{"compound": "Al6Ru", "space_group": "Cmcm", "system": "indium-on-aluminum substitution (site 3 of 3), 1/24 substitution", "method": "OFR2", "DOS within ~0.4 eV of EF [states/eV per atom]": 0.278}
{"compound": "Pd2FeO6", "system": "nanosheet", "method": "TM", "DOS within ~0.4 eV of EF [states/eV per atom]": 0.314, "spin polarization P close to the Fermi level [%]": -97.13, "maximum atom-resolved spin moment [μB]": 1.783}
{"compound": "Ba2Ag4Sn3Bi", "space_group": "P-4m2", "system": "neutral Ag-on-Sn antisite (5-fold site), 30-atom cell", "method": "r2SCAN+SOC", "DOS within ~0.4 eV of EF [states/eV per atom]": 0.423}
{"compound": "HfCo2Si2", "space_group": "I4/mmm", "method": "OFR2", "DOS within ~0.4 eV of EF [states/eV per atom]": 0.527}
{"compound": "IrTi3", "space_group": "Immm", "system": "neutral iridium-site vacancy, 36-atom simulation cell", "method": "r2SCAN meta-GGA", "DOS within ~0.4 eV of EF [states/eV per atom]": 0.993}
{"compound": "Mg2ZrRh", "space_group": "F-43m", "method": "DFT-LDA", "DOS within ~0.4 eV of EF [states/eV per atom]": 0.860}
{"compound": "rock-salt indium arsenide", "space_group": "Fm-3m", "system": "palladium-on-indium substitution, 1/16 substitution", "method": "HISS", "DOS within ~0.4 eV of EF [states/eV per atom]": 0.400}
{"compound": "CaPt2Zn", "space_group": "C2/m", "method": "r2SCAN+SOC", "DOS within ~0.4 eV of EF [states/eV per atom]": 0.349}
{"compound": "Al3TiZr2", "space_group": "P63/mmc", "method": "LDA (VWN)", "DOS within ~0.4 eV of EF [states/eV per atom]": 0.971}
{"compound": "Co4LaB4", "space_group": "P42/n", "method": "r2SCAN meta-GGA", "DOS within ~0.4 eV of EF [states/eV per atom]": 0.508}
{"compound": "Ti5HfN5", "space_group": "P-1", "system": "oxygen-on-nitrogen substitution (site 1 of 3), 1/15 substitution", "method": "DFT (PBEsol)", "DOS within ~0.4 eV of EF [states/eV per atom]": 0.468}
{"compound": "SnSi8C", "space_group": "Cm", "method": "DFT-LDA", "DOS within ~0.4 eV of EF [states/eV per atom]": 0.137}
{"compound": "ScHf3Zn8", "space_group": "P3m1", "system": "neutral Zn-on-Hf antisite (next to 3 Hf, 1 Sc and 12 Zn), 36-atom cell", "method": "r2SCAN+SOC", "DOS within ~0.4 eV of EF [states/eV per atom]": 0.714}
{"compound": "SnAu2Lu2", "space_group": "P42/mnm", "method": "r2SCAN meta-GGA", "DOS within ~0.4 eV of EF [states/eV per atom]": 0.362}
{"compound": "Sc2Ni4GaGe3", "space_group": "P-4m2", "system": "Zn substituting for Ga, 1 in 4", "method": "r2SCAN meta-GGA", "DOS within ~0.4 eV of EF [states/eV per atom]": 0.592}
{"compound": "Bi3Se4", "space_group": "R-3m", "method": "DFT-LDA", "DOS within ~0.4 eV of EF [states/eV per atom]": 0.378}
{"compound": "InB5P3As3", "space_group": "Cm", "system": "neutral arsenic-site vacancy (next to 4 B), 36-atom simulation cell", "method": "r2SCAN meta-GGA", "DOS within ~0.4 eV of EF [states/eV per atom]": 0.160}
{"compound": "Zr3N2", "space_group": "Immm", "method": "HSE06 hybrid DFT", "DOS within ~0.4 eV of EF [states/eV per atom]": 0.320}
{"compound": "Pt3Mg", "space_group": "Cmmm", "system": "silver-on-platinum substitution (next to 4 Mg and 8 Pt), dopant: Ag, 4.17%", "method": "HISS", "DOS within ~0.4 eV of EF [states/eV per atom]": 0.451}
{"compound": "hexagonal tungsten carbide", "system": "magnesium-on-tungsten substitution, dopant: Mg, 4.17%", "method": "HSEsol", "DOS within ~0.4 eV of EF [states/eV per atom]": 0.167}
{"compound": "InBP2", "space_group": "R3m", "method": "MS-PBEl", "DOS within ~0.4 eV of EF [states/eV per atom]": 0.058}
{"compound": "CdTlAg8Sc10", "space_group": "I4/mmm", "method": "r2SCAN meta-GGA", "DOS within ~0.4 eV of EF [states/eV per atom]": 0.835, "alloy formation enthalpy from the P4/mmm parent compounds Sc5Ag4Cd and Sc5Ag4Tl [meV/atom]": -3.863}
{"compound": "ordered Ge0.5Si2.5C", "space_group": "P3m1", "system": "phosphorus-on-carbon substitution (next to 4 Si), 1/8 substitution", "method": "HSE06 hybrid DFT", "DOS within ~0.4 eV of EF [states/eV per atom]": 0.125}
{"compound": "Ti3MoRuCo", "space_group": "P4mm", "system": "neutral Ru vacancy, 24-atom cell", "method": "r2SCAN+rVV10", "DOS within ~0.4 eV of EF [states/eV per atom]": 0.810, "spin polarization P close to the Fermi level [%]": 7.31, "net magnetic moment of the simulation cell (spin only) [μB]": 2.77, "maximum atom-resolved spin moment [μB]": 1.264}